Formula & System & Method & Remark & Vertical defect level below E$_{c}$, charge state +1 to 0 [eV] \\
\hline
amorphous GeO2 & W on Ge's site, mean over sites & HSE06 & this method missed its lab check; a learned potential made the glass; often inside a band & -0.03 \\